PBE0-D3(BJ)//ωB97X-D3(BJ) run on gas-phase oxidative addition of SiH4 to RhCl(PF3) to form RhH(SiH3)Cl(PF3) (remark: the same calculation in ωB97M-V missed its lab check on transition metals' reaction enthalpies) finished: ΔH of reaction at 298 K = -179.3 kJ mol⁻¹
optB88-vdW//PBE0-D3(BJ) run on gas-phase reaction N(CH3)3 → CH3N(CH2)CH3 + H (remark: not checked against measurements) finished: molar reaction enthalpy at 298 K = 371.9 kJ mol⁻¹
ωB97M-V//ωB97X-D3(BJ) run on the gas-phase ligand exchange GeCl4 + AlH3 → GeHCl3 + AlH2Cl (remark: not checked against measurements) finished: ΔH of reaction at 298 K = -104.2 kJ mol⁻¹, Δ_rG(100 °C, 1 bar) = -114.4 kJ mol⁻¹, Δ_rG(200 °C, 1 bar) = -117.2 kJ mol⁻¹, Δ_rG(300 °C, 1 bar) = -119.9 kJ mol⁻¹, Δ_rG(400 °C, 1 bar) = -122.7 kJ mol⁻¹
ωB97M-V//PBE0-D3(BJ) run on gas-phase reaction B(iPr)Cl2 → BHCl2 + propene (remark: not checked against measurements) finished: enthalpy change of the reaction at 298 K = 130.2 kJ mol⁻¹, Gibbs free energy of reaction at 298 K and 1 bar = 82 kJ mol⁻¹, Gibbs free energy of reaction at 500 K and 1 bar = 49 kJ mol⁻¹, Gibbs free energy of reaction at 700 K and 1 bar = 16 kJ mol⁻¹
PBE0-D3(BJ)//ωB97X-D3(BJ) run on gas-phase ligand exchange Ni(CH2CHCH2)Cp + Al(CH3)3 → Ni(CH3)Cp + Al(CH2CHCH2)(CH3)2 (remark: not checked against measurements) finished: ΔH of reaction at 298 K = 93.3 kJ mol⁻¹
CCSD(T)//ωB97X-D3(BJ) run on the gas-phase abstraction BBr3 + SiH3 → BBr2 + SiH3Br finished: ΔH of reaction at 298 K = 29.0 kJ mol⁻¹
r²SCAN+rVV10//PBE0-D3(BJ) run on the gas-phase reaction Sc(acac)3 → Sc(CH3C(O)CHC(CH2)O)(acac) + Hacac, Hacac: acetylacetone (enol), acac: acetylacetonate (remark: not checked against measurements) finished: molar reaction enthalpy at 298 K = 284.8 kJ mol⁻¹
ωB97M(2)//PBE0-D3(BJ) run on gas-phase reaction SiMe3Cl + NH3 → SiMe3(NH2) + HCl finished: enthalpy change of the reaction at 298 K = 56.4 kJ mol⁻¹
PBE0-D3(BJ) run on gas-phase reaction BiH2(OtBu) → BiH2(OH) + Me2C=CH2 (remark: not checked against measurements) finished: enthalpy change of the reaction at 298 K = 65.6 kJ mol⁻¹, ΔS of reaction at T = 298 K and p = 1 bar = 174 J/(mol K)
ωB97M(2)//PBE0-D3(BJ) run on the gas-phase reaction WHBr4 → WBr3 + HBr (remark: not checked against measurements) finished: enthalpy change of the reaction at 298 K = 149.0 kJ mol⁻¹
PW6B95-D3(BJ)//ωB97X-D3(BJ) run on the gas-phase reaction MoOF4 + Si(NH2)3 → MoOF3 + SiF(NH2)3, second reactant: a molecular model of a K centre, which is a threefold Si with an unpaired electron; surface modeled: silicon nitride (remark: not checked against measurements; the pair has a much lower bound form, so the molecule may stay on the site instead) finished: ΔH of reaction at 298 K = -256.7 kJ mol⁻¹
PW6B95-D3(BJ)//ωB97X-D3(BJ) run on the gas-phase oxidative addition Rh(C2H4)Cp + HCl → RhH(C2H4)CpCl (remark: the same calculation in ωB97M-V missed its lab check on transition metals' reaction enthalpies) finished: ΔH of reaction at 298 K = -124.7 kJ mol⁻¹
CCSD(T)//PBE0-D3(BJ) run on gas-phase reaction SiF3CH3 → CH3 + SiF3 finished: molar reaction enthalpy at 298 K = 426.6 kJ mol⁻¹
PW6B95-D3(BJ)//ωB97X-D3(BJ) run on gas-phase abstraction reaction of MoOF4 with SiH3 to give MoOF3 and SiH3F (remark: the same calculation in ωB97M-V missed its lab check on transition metals' reaction enthalpies) finished: ΔH of reaction at 298 K = -201.6 kJ mol⁻¹
r²SCAN-D4//PBE0-D3(BJ) run on gas-phase reaction TiCp(NMe2)3 + SiH4 → TiCpH(NMe2)2 + SiH3(NMe2) (remark: not checked against measurements) finished: enthalpy change of the reaction at 298 K = 41.7 kJ mol⁻¹
r²SCAN-D4//PBE0-D3(BJ) run on gas-phase reaction Al(C2H5)2(CH3) → AlH(C2H5)(CH3) + C2H4 (remark: the same calculation in ωB97M-V missed its lab check) finished: molar reaction enthalpy at 298 K = 126.6 kJ mol⁻¹
rev-vdW-DF2//PBE0-D3(BJ) run on the gas-phase reaction Ni(iPr-dad)2 → Ni(iPr-dad) + iPr-dad, iPr-dad: 1,4-diisopropyl-1,4-diazabutadiene (remark: not checked against measurements; a ground state's spin is unsure) finished: molar reaction enthalpy at 298 K = 275.4 kJ mol⁻¹
PBE0-D3(BJ) run on gas-phase reaction Sn(tBu)(NMe2)3 → SnH(tBu)(NMe2)2 + MeN=CH2 (remark: not checked against measurements) finished: enthalpy change of the reaction at 298 K = 105.2 kJ mol⁻¹, ΔS of reaction at T = 298 K and p = 1 bar = 179 J/(mol K)
ωB97M-V//ωB97X-D3(BJ) run on gas-phase formation of Zn(HCOO)Cl and HCl from ZnCl2 and HCOOH by protonolysis finished: ΔH of reaction at 298 K = 26.8 kJ mol⁻¹, Δ_rG(100 °C, 1 bar) = 30.3 kJ mol⁻¹, Δ_rG(200 °C, 1 bar) = 31.2 kJ mol⁻¹, Δ_rG(300 °C, 1 bar) = 32.0 kJ mol⁻¹, Δ_rG(400 °C, 1 bar) = 32.8 kJ mol⁻¹
PBE0-D3(BJ)//ωB97X-D3(BJ) run on Ga(CH3)3 + SiH4 → Ga(SiH3)(CH3)2 + CH4 (silylation, gas phase) (remark: not checked against measurements) finished: ΔH of reaction at 298 K = -33.1 kJ mol⁻¹
PBE0-D3(BJ) run on gas-phase reaction IrCp(CO)2 + H2 → IrH(CO)2 + CpH (remark: not checked against measurements) finished: enthalpy change of the reaction at 298 K = 204.2 kJ mol⁻¹, ΔS of reaction at T = 298 K and p = 1 bar = 67 J/(mol K)
ωB97M(2)//PBE0-D3(BJ) run on the gas-phase reaction Mo((CH3)3CN)2(N(CH3)2)2 → MoH((CH3)3CN)2(N(CH3)2) + CH3NCH2 (remark: not checked against measurements) finished: molar reaction enthalpy at 298 K = 149.7 kJ mol⁻¹
r²SCAN-D4//PBE0-D3(BJ) run on gas-phase reaction Ga(NEt2) → GaH + EtN=CHMe (remark: not checked against measurements) finished: enthalpy change of the reaction at 298 K = 164.8 kJ mol⁻¹
ωB97M-V//ωB97X-D3(BJ) run on gas-phase addition of N2H4 to MoOCl4 to form Mo(NH2NH)(OH)Cl4 (remark: not checked against measurements) finished: ΔH of reaction at 298 K = -22.8 kJ mol⁻¹, Δ_rG(100 °C, 1 bar) = 42.2 kJ mol⁻¹, Δ_rG(200 °C, 1 bar) = 59.4 kJ mol⁻¹, Δ_rG(300 °C, 1 bar) = 76.3 kJ mol⁻¹, Δ_rG(400 °C, 1 bar) = 92.9 kJ mol⁻¹
ωB97M-V//PBE0-D3(BJ) run on gas-phase reaction Al(OMe)3 + H2S → Al(OMe)2(SH) + MeOH (remark: not checked against measurements) finished: enthalpy change of the reaction at 298 K = 22.6 kJ mol⁻¹, Gibbs free energy of reaction at 298 K and 1 bar = 17 kJ mol⁻¹, Gibbs free energy of reaction at 500 K and 1 bar = 12 kJ mol⁻¹, Gibbs free energy of reaction at 700 K and 1 bar = 6 kJ mol⁻¹
r²SCAN-D4//PBE0-D3(BJ) run on gas-phase reaction GaH2(tBu) → GaH + isobutane (remark: not checked against measurements) finished: enthalpy change of the reaction at 298 K = 46.7 kJ mol⁻¹
r²SCAN-D4//ωB97X-D3(BJ) run on gas-phase oxidative addition Rh(EtCp) + H2 → RhH2(EtCp) (remark: the same calculation in ωB97M-V missed its lab check on transition metals' reaction enthalpies) finished: ΔH of reaction at 298 K = -153.5 kJ mol⁻¹
PW6B95-D3(BJ)//ωB97X-D3(BJ) run on gas-phase abstraction Cu(iPr-amd) + Cl → Cu(CH3CH(CH2)NC(CH3)NCH(CH3)CH3) + HCl, iPr-amd: N,N'-diisopropylacetamidinate (remark: the same calculation in ωB97M-V missed its lab check on transition metals' reaction enthalpies) finished: ΔH of reaction at 298 K = -43.9 kJ mol⁻¹
RPBE//PBE0-D3(BJ) run on gas-phase reaction Al(CH3CH(CH2)CH3)F2 → Al(CH3)F2 + CH3CHCH2 (remark: the same calculation in ωB97M-V missed its lab check) finished: molar reaction enthalpy at 298 K = 40.0 kJ mol⁻¹
optB88-vdW//PBE0-D3(BJ) run on the gas-phase reaction RuCl2(CO)3 → RuCl(CO)3 + Cl (remark: not checked against measurements) finished: molar reaction enthalpy at 298 K = 317.8 kJ mol⁻¹
r²SCAN+rVV10//PBE0-D3(BJ) run on the gas-phase reaction Al(CH3CH(CH3)O)(N(CH3)2)2 → Al(N(CH3)2)2 + CH3CH(CH3)O (remark: not checked against measurements) finished: molar reaction enthalpy at 298 K = 457.1 kJ mol⁻¹
PW6B95-D3(BJ)//ωB97X-D3(BJ) run on gas-phase oxidative addition Rh(C2H4)(acac) + HCl → RhH(C2H4)(acac)Cl, acac: acetylacetonate (remark: the same calculation in ωB97M-V missed its lab check on transition metals' reaction enthalpies; a species has a lower, rearranged form) finished: ΔH of reaction at 298 K = -111.9 kJ mol⁻¹